DFT results

compound	case	theory	maximum PF/τ at 300 K [×10¹⁰ W/(m K² s)]	maximum PF/τ at 600 K [×10¹⁰ W/(m K² s)]	maximum PF/τ at 900 K [×10¹⁰ W/(m K² s)]
double perovskite Ba₂InTaO₆	positive charge carriers (holes)	r2SCAN+SOC	35	62	75
magnesite (MgCO₃)	electron transport	r2SCAN+SOC	8.5	21	33